Simulation summary

HSE06 ΔSCF on r2SCAN+rVV10 geometries run on hydroxylated α-Al2O3(0001), with 15.3 bridging OH per nm², C atom (in a molecule with no bond to the surface; bonded to 2 H, C and P) of intact adsorbed BuPO3H2, coverage 0.73 per nm² (remark: not checked against measurements) finished: core-level C 1s binding-energy shift (relative to C bonded to 2 H, C and P in gaseous BuPO3H2) = -1.30 eV
B3LYP-D4/C-PCM run on aqueous cleavage of the Si-O bond of Si(C6H5)(OH)2-OSiH3 (a cluster model of a low-k film or a silane's monolayer) by HF2⁻, 3 further explicit waters, etchant at 1 mol/L, associative path (remark: this method missed its lab check) finished: Gibbs energy rise at 25 °C (between the two points that set ωB97M-V's barrier) = 57.0 kJ/mol
HSE06 hybrid DFT run on zinc-blende GaP, rhodium-on-gallium substitution (Rh_Ga), net spin 3 μB at charge -1 and 2 μB at charge -2 (remark: from an extrapolated curve; such barriers missed their lab check, and real ones can be far lower) finished: classical capture barrier from the configuration-coordinate curves (electron capture at charge -1) = 0.10 eV
CCSD(T)//ωB97X-D3(BJ) run on the gas-phase dissociation AlMe2(OtBu) → AlMe(OtBu) + CH3 (remark: not checked against measurements) finished: bond dissociation energy at 0 K = 3.54 eV